formula  symmetry  system  theory  remark  result  experiment
cobalt disilicide  Fm-3m  ruthenium diffusion by exchange with a vacancy, replacing cobalt, with a cobalt-site vacancy as its partner  optB86b-vdW on r2SCAN geometries  not checked against measurements; an upper bound; activation energies built on it missed their lab check  migration barrier in all three dimensions 2.15 eV; highest saddle-point energy for solute jumps, relative to the most stable solute–vacancy pair 2.15 eV  -
Ga-Zn-O in the amorphous phase (Ga:Zn at. ratio 1:2)  -  Ga atom (neighbours O at 1.85, 1.86, 1.86 and 1.90 Å; nearest metal Ga at 2.93 Å; 2.84 Å from the defect) at interstitial H (charge +1; as a hydroxyl; nearest metals Zn at 2.5 Å, Zn at 2.7 Å, Zn at 2.8 Å, Ga at 2.8 Å and Ga at 3.1 Å)  LAK ΔSCF on r2SCAN geometries  not checked against measurements; a learned potential made the glass; includes a lasting rearrangement of the glass; without the cell's charged background, about 0.2 eV higher per unit of positive charge  Ga 2p chemical shift in binding energy, referenced to the average of all Ga sites in the defect-free film -0.04 eV  -
ordered Hf0.5Zr0.5O2  Pc  H_i–C_O complex, polar orthorhombic phase, Hf and Zr in alternate (001) planes, charge +1, on the O site with 2 Zr at 2.04 to 2.16 Å and 1 Hf at 2.13 Å, atom: Zr with 6 O at 2.03 to 2.27 Å and 1 C at 2.12 Å, 2.1 Å from the defect  DFT (r2SCAN)  -  net Bader charge on Zr in the ground state 2.49 e; defect-induced change in the Bader charge on zirconium -0.18 e  -
WCl2  Cmce  -  RPBE//rev-vdW-DF2  not checked against measurements  heat of formation -0.67 eV/atom  formation enthalpy -255 kJ/mol (298 K)
SiO2 on Si0.5Ge0.5(001) strained to Si  -  Si dangling bond (backed by two Si and one Ge, a model of the Pb1 centre) near the interface, 1.0 Å into the Si0.5Ge0.5 from interface 1, total charge +1, reaction: Si-H + H in a bond of the channel → bare Si + H2  r2SCAN + harmonic transition-state theory  one path at one site in one model; the reactants have a lower arrangement; only H's modes are counted; no tunnelling; the same calculation in HSE06 missed its lab check  KIE (k_H/k_D) of the forward reaction at 125 °C 2.0; KIE (k_H/k_D) of the forward reaction at 400 °C 1.7  -
CHCHC* → CCHC* + H* on Rh(111) already carrying 7.9 × 10¹⁴ O adatoms/cm²  -  A = 1.01 nm²  r2SCAN+rVV10//rev-vdW-DF2  the same calculation in rev-vdW-DF2 missed its lab check on clean surfaces' barriers; the layer rearranges into a higher form than its reference, and a lower one may exist; the search may have missed a lower arrangement of the layer; the slab's lower magnetic state isn't used  forward activation barrier from the adsorbed reactant 1.01 eV; reverse barrier height, E_b,rev, from products at infinite separation on the surface 0.45 eV; change in transition-state energy from the clean surface, with both energies relative to the gas 1.93 eV  -
reaction Ti(N(CH3)2)(NH2)(Cp)* → Ti(NH2)(Cp)* + N(CH3)2* on N/Ti-terminated TiN(100)  -  -  harmonic transition-state theory on RPBE//rev-vdW-DF2  -  log10 k_fwd (s⁻¹) at 200 °C -1.4; log10 k_fwd (s⁻¹) at 300 °C 1.1; log10 k_fwd (s⁻¹) at 400 °C 2.9; log₁₀(k_−1/s⁻¹), reverse step, per site with θ = 1 for each reacting adsorbate, T = 300 °C 4.3  -
Ga-Zn-O in the amorphous phase (Ga:Zn at. ratio 1:5)  -  O vacancy (charge +1; the missing O was bonded to 1 Ga and 3 Zn; nearest metals Ga at 1.7 Å, Zn at 1.9 Å, Zn at 2.5 Å, Zn at 2.7 Å and Ga at 3.2 Å)  HSE06 on r2SCAN geometries  not checked against measurements; a learned potential made the glass; this form is never the stable one in HSE06  second-moment width √M_2 of the full In, Ga and H ESR hyperfine envelope 84.4 mT; standard deviation of the full EPR spectrum due to In, Ga and H hyperfine splittings excluding the largest-contributing nucleus 1.2 mT; participation ratio (PR) of the spin density as a fraction of a roughly 150-atom cell 0.035  -